Calculated properties

Task: estimate the DFT (PBEsol) result for Pb substituting for Al (site 3 of 5) in Ga2Al5Sb7 (space group R3m) (6.67% Pb).
Answer: calculated widest DOS gap near the Fermi level E$_F$ 0.217 eV and calculated E$_{LUMO}$ − E$_{HOMO}$ 0.000 eV

Q: What does WC give for Y$_2$FeAl$_4$Ga$_2$ (space group I4/mmm, no. 139) (remark: doubtful: it includes the strain energy of another functional's geometry)?
A: The ΔH$_{mix}$ relative to Y$_2$FeGa$_6$ (Fm$\bar{3}$m) and Y$_2$FeAl$_6$ (Fm$\bar{3}$m) is -1.765 meV per atom.

Q: What does HISS+SOC give for a (10$\bar{1}$0) slab of BaO (about 8 Å thick, with Sr for the outermost Ba)?
A: The CBM depth below vacuum is 1.12 eV.

Q: What does r2SCAN+D3(BJ) give for a sheet of Sb6SeTe8 (space group C2/m) (1 layer)?
A: The hole effective mass (harmonic mean over directions) is 0.233 mₑ.

Q: What does PBEsol+U give for the (11$\bar{2}$0) surface plane of SrNiF$_6$ (space group R$\bar{3}$m, no. 166) (10.7 Å film)?
A: The surface energy σ is 0.27 J/m2.

Task: estimate the r2SCAN meta-GGA result for neutral V$_\text{Pd}$ (site 2 of 3) in Lu$_3$Pd$_4$ (space group R$\bar{3}$, no. 148) (28-atom cell).
Answer: near-Fermi-level density of states (DOS, window half-width ≈ 0.4 eV) 0.465 states/eV per atom

Task: estimate the r2SCAN+D3(BJ)-ATM result for the (0 1 0) surface plane of MgCdZn$_2$Se$_4$ (space group Cm, no. 8) (8.2 Å film) (remark: doubtful: it includes the strain energy of another functional's geometry).
Answer: surface energy σ 0.51 J/m2

Q: What does DFT-LDA give for neutral P$_\text{As}$ (site 2 of 5) in Ga$_8$P$_3$As$_5$ (space group Cm, no. 8) (32-atom cell, from the pure elements) (remark: doubtful: it includes the strain energy of another functional's geometry)?
A: The formation enthalpy is -0.11 eV.